{"formula": "Mn-Ni-Cu compound MnNi₅Cu₆", "sg": "Immm, No. 71", "xc": "DFT (PBEsol)", "density [g/cm³]": 9.179, "mean distance to the nearest neighbour [Å]": 2.466, "lattice constant a [Å]": 3.514, "lattice constant b [Å]": 7.137, "lattice constant c [Å]": 10.53, "mean distance from the Cu site to its 12 nearest neighbours [Å]": 2.497}
{"formula": "Pu-Sn compound Pu₃Sn", "sg": "P4mm, No. 99", "case": "(100) plane strained biaxially by +1.5%", "xc": "HSE06 hybrid DFT", "remark": "doubtful: the result may have an error that comes from the set-up or the analysis", "largest spin moment on one atom [μB]": 5.244}
{"formula": "HfTiZr₂O₂ (hafnium titanium zirconium oxide)", "sg": "P1, No. 1", "case": "3 GPa", "xc": "r2SCAN meta-GGA", "longest distance from Zr to its first shell of neighbours [Å]": 2.362, "change in volume [%]": -1.627}
{"formula": "stannic sulfide", "case": "2D form", "xc": "DFT (PBEsol)", "lowest optical phonon at the zone centre (negative if imaginary) [cm⁻¹]": 194.8}
{"formula": "Fe-Hf-Ga compound FeHf₂Ga₂", "sg": "P4/mbm, No. 127", "xc": "rSCAN", "theoretical band gap [eV]": 0.00}
{"formula": "Mo6SnGa", "sg": "P4/mmm", "xc": "rMS-RPBEl", "density of states within about 0.2 eV of the Fermi level [states/eV per atom]": 0.848}
{"formula": "CuO₂Rb₅Te", "sg": "P4/mmm, No. 123", "xc": "r2SCAN meta-GGA", "remark": "doubtful", "hole mass (harmonic mean over directions) [m_e]": 2.912}
{"formula": "Mg-Au-Ag compound MgAu₅Ag₂", "sg": "I4/mmm, No. 139", "case": "(100) plane strained biaxially by -0.75%", "xc": "DFT (PBEsol)", "density of states within about 0.2 eV of the Fermi level [states/eV per atom]": 0.287, "energy relative to the unstrained cell [meV/atom]": 0.546, "mean in-plane stress, positive in tension [GPa]": -0.764}